Computed values

Calculations on a neutral Na-on-In antisite in NaInSe2 in R-3m (28-atom cell, from the pure elements) with DFT-PBEsol yield a formation energy of 1.43 eV.